Computed values

We ran PET-MAD-S 1.6 (machine-learned potential) on orthorhombic In₂Ni₃Cu₃Sb₂ (space group No. 25) (-2.4% biaxial strain in the (001) plane) and found that its strain energy is 10.25 meV/atom and its mean in-plane stress (negative in compression) is -4.276 GPa. When orthorhombic AgW₆ (space group No. 69) (+0.8% biaxial strain in the (100) plane) is calculated with GGA-PBE (remark: doubtful), the strain energy is 2.541 meV/atom. We ran SevenNet-l3i5 (machine-learned potential) on 3C-SiC (+1.5% uniaxial strain along [110]) and found that its strain energy is 2.358 meV/atom and its applied uniaxial stress (σ > 0 for tension) is 4.806 GPa. When cubic Rb₂SiF₆ (space group No. 225) (-1% uniaxial strain along [111]) is calculated with vdW-DF, the strain energy is 0.179 meV/atom and the applied uniaxial stress (σ > 0 for tension) is -0.288 GPa. When rock-salt PbTe (space group Fm-3m) (+2.4% uniaxial strain along [001]) is calculated with GFN1-xTB (tight binding), the strain energy is 16.03 meV/atom and the applied uniaxial stress (σ > 0 for tension) is 6.790 GPa. When hexagonal LiO (space group No. 194) (+1.5% biaxial strain in the (0001) plane, other dimensions held) is calculated with r²SCAN, the strain energy is 2.409 meV/atom and the mean in-plane stress (negative in compression) is 3.405 GPa. When cubic Cs₂TeI₆ (space group No. 225) (+2% uniaxial strain along [111], other dimensions held) is calculated with MACE-MPA-0+D3(BJ) (machine-learned potential), the strain energy is 1.261 meV/atom and the applied uniaxial stress (σ > 0 for tension) is 0.425 GPa. When orthorhombic ordered Hf₀.₂₅Ti₀.₇₅O₂ (space group No. 65) (+1.5% biaxial strain in the (010) plane, other dimensions held) is calculated with CHGNet 0.3.0 (machine-learned potential), the strain energy is 8.830 meV/atom and the mean in-plane stress (negative in compression) is 8.318 GPa. We ran LDA on WMoN2 (space group P63/mmc) (+3% uniaxial strain along [1-100], other dimensions held) (remark: doubtful) and found that its strain energy is 17.41 meV/atom. When wurtzite AlN (space group P63mc) (-0.8% biaxial strain in the (10-10) plane) is calculated with PBE+D3(BJ), the strain energy is 1.838 meV/atom and the mean in-plane stress (negative in compression) is -3.256 GPa. When trigonal ordered Sn₀.₂₅Si₀.₂₅Ge₀.₅ (space group No. 156) (-0.75% biaxial strain in the (0001) plane) is calculated with GGA-PBEsol, the strain energy is 1.500 meV/atom and the mean in-plane stress (negative in compression) is -1.157 GPa. We ran MACE-MPA-0 (machine-learned potential) on rhombohedral ordered Zr₀.₂Ti₀.₈N (space group No. 166) (+1.6% biaxial strain in the (0001) plane, other dimensions held) and found that its strain energy is 9.156 meV/atom and its mean in-plane stress (negative in compression) is 8.781 GPa. We ran GGA-PBEsol on PdNiSi2 (space group Pmn21) (-2.4% uniaxial strain along [010]) and found that its strain energy is 4.985 meV/atom and its applied uniaxial stress (σ > 0 for tension) is -4.785 GPa. When orthorhombic NbWO₄ (space group No. 65) (+1.5% biaxial strain in the (001) plane) is calculated with PET-MAD-S 1.6 (machine-learned potential), the strain energy is 9.103 meV/atom and the mean in-plane stress (negative in compression) is 8.426 GPa. When hexagonal Mo₃W₄N₇ (space group No. 187) (+2.4% biaxial strain in the (11-20) plane, other dimensions held) is calculated with CHGNet 0.3.0 (machine-learned potential), the strain energy is 27.88 meV/atom and the mean in-plane stress (negative in compression) is 15.73 GPa. We ran PET-OMat-S (machine-learned potential) on tetragonal ordered Ge₀.₂Si₀.₈C (space group No. 119) (+1.6% biaxial strain in the (001) plane) and found that its strain energy is 6.476 meV/atom and its mean in-plane stress (negative in compression) is 5.991 GPa.